Bi2S3Sb2Te3, neutral Bi vacancy in a sheet, supercell size: 20 atoms / r2SCAN+rVV10 (remark: doubtful) / vacuum work function: 5.51 eV
V5W4Ru intermetallic, (101)-oriented film, parent-cubic {510} orientation, thickness of about 9 Å, with replacement of the outermost vanadium by tantalum / PBEsol / vacuum work function: 3.94 eV